Computed values

compound  symmetry  theory  formation energy [eV/atom]
CuGdS2  No. 14  r²SCAN  -1.59